Zn2MgO3 (space group P-3m1)
functional: r²SCAN
formation energy: -2.1 eV/atom

ordered YRh₂Al₀.₅Ga₁.₅ (space group Amm2, no. 38)
functional: r2SCAN+rVV10
formation energy: -0.9 eV/atom